Computed values

KSmO2 in I41/amd, tetragonal | HSE06 (remark: 4f levels left out) | calculated Eg^dir: 4.57 eV
In4PH4I5 in P2, monoclinic | r²SCAN+rVV10 | calculated Eg^dir: 2.22 eV
KNiF5 in P212121, orthorhombic | HSE06 | calculated Eg^dir: 3.52 eV
Ba2HfZrO6 in Fm-3m, cubic | HSE06 | calculated Eg^dir: 4.91 eV | calculated Eg (with SOC): 4.86 eV
Li2CaSi4S4 in P-3m1 | HSEsol | calculated Eg^dir: 1.47 eV | calculated density: 2.22 g cm⁻³ | energy relative to competing phases: 100 meV/atom
Cu2ZnGeTe4 in Pc, monoclinic | HSE06 | calculated Eg^dir: 0.97 eV | calculated density: 5.84 g cm⁻³ | energy relative to competing phases: 5 meV/atom; vs measured: Cu2ZnGeTe4 (stannite, I-42m): density 6.067 g/cm³ (300 K, X-ray)
Mg3In3As3Se2S in Pmm2 | HSE06 | calculated Eg^dir: 1.19 eV | calculated density: 4.28 g cm⁻³
Cs2CdGeTe4 in I-42m, tetragonal | HSE06 | calculated Eg^dir: 1.87 eV | calculated Eg (with SOC): 1.13 eV
RbKSi6As6 in Cm, monoclinic | HSE06 | calculated Eg^dir: 1.63 eV
RbCrVO3F3 in Cc | r²SCAN+U | calculated Eg^dir: 2.30 eV
Rb6SiH3I5 in P3m1, trigonal | HSE06 | calculated Eg^dir: 4.06 eV | calculated Eg (with SOC): 3.97 eV
LaP3N6 in Pa-3, cubic | HSE06 | calculated Eg^dir: 4.77 eV